Computed values

Compound & Symmetry & System & Method & Remark & Result \\
\hline
trigonal BiSnIn$_2$Cu & P3m1, trigonal & with the lattice vectors of AuIn$_2$SnBi & OFR2 & - & DOS near E$_F$ (about ±0.2 eV) 0.507 states/eV per atom \\
orthorhombic Cu$_2$GeS$_2$Se & Imm2, orthorhombic & under biaxial strain of +1% in the (001) plane, other dimensions fixed & DFT (PBEsol) & - & DOS near E$_F$ (about ±0.2 eV) 0.073 states/eV per atom; energy relative to the unstrained structure 2.052 meV/atom; half-trace of the in-plane stress tensor (compression negative) 1.686 GPa \\
tetragonal SnPdRh$_2$ & I4/mmm, tetragonal & - & PBEsol+SOC & - & DOS near E$_F$ (about ±0.2 eV) 1.302 states/eV per atom; ⟨v$_F$⟩ 2.431 10⁵ m/s \\
La2Ag3Si & Pmm2 & - & DFT (r2SCAN) & doubtful: it relaxed to a cell whose proportions differ from the given one's by over 8% & DOS near E$_F$ (about ±0.2 eV) 0.606 states/eV per atom; G$_H$ 15.69 GPa; Hill Young's modulus E$_H$ 43.59 GPa; VRH Poisson's ratio 0.390; longitudinal wave velocity of the polycrystalline aggregate 3.505 km/s; polycrystalline transverse sound velocity 1.491 km/s \\